DFT results

Calculations on the N_Si–H complex near the Si(001)/Si4O5N2 interface (7.3 Å into the Si from interface 1) with HISS (remark: one site in one model; one charge is only metastable; the passivant doesn't stay bonded at the defect; the same calculation in HSE06 missed its lab check) yield a transition level above valence band of Si (+1/0) of -0.10 eV. With r2SCAN meta-GGA, we obtain for oxygen vacancy near the Si2N2O/Si(001) interface (1.8 Å into the amorphous Si2N2O from interface 2, at a site bonded to 2 Si) (remark: one site in one model; one charge is only metastable; the defect moves or rebonds away from this site; its rebonding leaves an atom further out short of a bond; the same calculation in HSE06 missed its lab check) a transition level above valence band of Si (+2/+1) of -1.15 eV. With HISS, we obtain for a regular Si-Si bond with added 2 Cl near the interface of SiO2 on Si(001) (model 2) (1.9 Å into the Si from interface 1) (remark: one site in one model; one charge is only metastable; the defect moves or rebonds away from this site; its rebonding leaves an atom further out short of a bond; its depth differs with its charge; the same calculation in HSE06 missed its lab check) a transition level above valence band of Si (+2/0) of -0.35 eV and a transition level above valence band of Si (+1/0) of -0.50 eV. With r2SCAN meta-GGA, we obtain for a Si vacancy near the interface of HfO2/SiO2 on Si (110) (4.4 Å into the Si from interface 1, the upper (110) face of Si against SiO2, at a site bonded to 4 Si) (remark: one site in one model; a nearby site is lower; a lower state of another sort isn't counted; the same calculation in HSE06 missed its lab check) a transition level above valence band of Si (0/-1) of 0.41 eV and a transition level above valence band of Si (-1/-2) of 0.72 eV.